DFT results

Calculations on a Sc substitutional on Zr complexed with a Ta substitutional on Zr in monoclinic zirconia (charge -1, spin 1/2, about C1 symmetry, nucleus: Zr with 7 O at 2.06 to 2.26 Å, 3.47 Å from the atom with the most spin) with DD-PBE0 on HSE06 geometries (remark: hardly checked against measurements for such a metal; the isotropic part is numerically unsure by about 3 MHz; the isotropic part lacks core polarization) yield an isotropic ⁹¹Zr hyperfine coupling a of -5.30 MHz.